Computed values

Compound, System, Theory, Remark, "Energy cost of removal at the easiest site found, with any ligands abstracted from the surface [eV]"
"rearranged form of hydroxylated tetragonal SrTiO3(001), SrO-ended, with OH that bridge two Sr and lattice OH, after adsorbing 6.6 HF per nm²", "removal of one surface atom as TiF4(g), 1.21 nm² cell", HSE06//r2SCAN+rVV10, "not checked against measurements; a rebuilt layer, which a real surface needn't reach; an upper bound", 5.54
"HfN(100) slab, initially bare, with F surface coverage of 9.8 atoms per square nanometre", "removal of one surface atom as NF3(g), 0.81 nm² surface cell", r2SCAN+rVV10, "not checked against measurements; a rebuilt layer, which a real surface needn't reach; an upper bound; r2SCAN+rVV10's magnetism here may be an artefact", 18.05
"initially bare Ge(100), with buckled dimers (p(2×2)), after adsorbing 6.3 I per nm²", "removal of one surface atom as GeI(g), 1.28 nm² cell", HSE06//r2SCAN+rVV10, not checked against measurements; an upper bound, 3.81
H-saturated 4H-SiC(000-1) (one H on each topmost C) after 8.1 H/nm² of adsorption, "removal of one surface atom as SiH3(g), 0.98 nm² surface cell", RPBE//r2SCAN+rVV10, "not checked against measurements; a rebuilt layer, which a real surface needn't reach; an upper bound; on the hexagonally stacked one of this polytype's two terraces", 2.83
"I adsorbed on clean Si(100)-p(2×2) with tilted dimers, 10.2 atoms/nm²", "removal of one surface atom as SiI4(g), 1.18 nm² surface cell", rev-vdW-DF2//r2SCAN+rVV10, "not checked against measurements; a rebuilt layer, which a real surface needn't reach; an upper bound", 1.36
"diamond(100)-(2×1), with one H on each dimer atom, after adsorbing 2.0 HF per nm²", "removal of one surface atom as CF2(g), 1.01 nm² cell", HSE06//r2SCAN+rVV10, "not checked against measurements; a rebuilt layer, which a real surface needn't reach; an upper bound", 5.82
"initially bare TiN(100), after adsorbing 1.4 S per nm²", "removal of one surface atom as TiS(g), 0.71 nm² cell", RPBE//r2SCAN+rVV10, "not checked against measurements; a rebuilt layer, which a real surface needn't reach; an upper bound", 6.37
"GaAs(110) slab, initially bare, with F surface coverage of 17.7 atoms per square nanometre", "removal of one surface atom as AsF3(g), 1.35 nm² surface cell", HSE06//r2SCAN+rVV10, "not checked against measurements; a rebuilt layer, which a real surface needn't reach; an upper bound", 0.71